| compound | space group | measured | functional | static ε_r |
|---|---|---|---|---|
| hafnium zirconate | No. 115 | Hf0.5Zr0.5O2 (alloy, mixed orthorhombic/tetragonal): static permittivity = 36 (298 K, 10 nm ALD film, oxygen-rich (10 s ozone dose), 1 kHz, zero bias, small-signal capacitance) | r²SCAN | 75 |
| KCr3O8 | No. 12 | - | r2SCAN+U and HSE06 | 7 |
| LaAsO3 | No. 14 | - | r²SCAN | 14 |
| SnGe2F8 | No. 12 | - | r2SCAN and r2SCAN+rVV10 | 16 |
| stibioclaudetite (SbAsO3) | - | - | r2SCAN and r2SCAN+rVV10 | 9 |
| ZnBeSe2 | No. 8 | - | r²SCAN | 9 |
| Ba3Y2O6 | I4/mmm | - | r²SCAN | 47 |
| Mg2In2Se5 | P-3m1 | - | r2SCAN and r2SCAN+rVV10 | 12 |
| In2Ti2O7 | No. 12 | - | r²SCAN | 13 |
| Ca3MnN3 | No. 63 | - | r2SCAN and HSE06 | 19 |
| SiSeS | P21/c | - | r2SCAN and r2SCAN+rVV10 | 6 |
| Ge2MoO6 | No. 15 | - | r2SCAN+U and HSE06 | 11 |